First-principles data

We ran PBEsol on Zn₂GeSiN₄ (Pm, no. 6) (remark: doubtful) and found that its static k value is 11.6. We ran revTPSS on Ru₂Si₃ (P3̄m1, no. 164) and found that its heat of formation is -0.45 eV/atom. We ran PBEsol on Sc₂CuAgSn₂S₆ (Cm, no. 8) and found that its volume per atom is 20.4 Å3/atom. When MoOBr₂I₂ (C2/m, no. 12) is calculated with r2SCAN+rVV10, the shortest bond length from I to its first coordination sphere is 2.713 Å and the longest I bond length in the first coordination shell is 2.713 Å. When Mg₂Zn₃Se₄Te (R3m, no. 160) (under uniaxial strain of -2.4% in the [11̄00] direction) is calculated with SevenNet-l3i5 (machine-learned potential), the strain energy Es is 2.248 meV/atom and the uniaxial stress σ (positive in tension) is -1.105 GPa. We ran rVV10 on AtF₃ (Cmcm, no. 63) and found that its volumetric mass density is 6.239 g/cm3, its mean nearest-neighbour distance is 2.139 Å, its cell parameter a is 5.278 Å, its cell length b is 7.671 Å, its c is 7.020 Å and its average distance from the F site to its first coordination shell is 2.223 Å. When HgAl₄As₄Se (R3m, no. 160) is calculated with HSE06, the calculated band gap is 1.91 eV. When Nb₆RuAu (Pm3̄, no. 200) is calculated with PBEsol, the ν (Hill average) is 0.322, the isotropic aggregate VP is 5.616 km/s, the isotropic aggregate VS is 2.879 km/s and the ΘD (elastic) is 373.6 K.